Calculated properties

r2SCAN meta-GGA run on low-density amorphous structure of InGaZnO₄ at 5.53 grams per cubic centimetre, Ga atom (bonded to 4 O; 3.94 Å from the defect) at an O vacancy holding two H (charge 0; as two H on metals; the missing O was bonded to 4 In; nearest metals In at 2.1 Å, In at 2.3 Å, In at 2.3 Å, In at 2.5 Å and Zn at 3.5 Å) (remark: not checked against measurements; a learned potential made the glass; the structure isn't a minimum in HSE06; with the core hole its sign may differ) finished: initial-state ΔBE(Ga 1s) vs. the Ga mean in the defect-free film = 0.18 eV, initial-state ΔBE(Ga 1s) vs. the same atom without the defect = 0.02 eV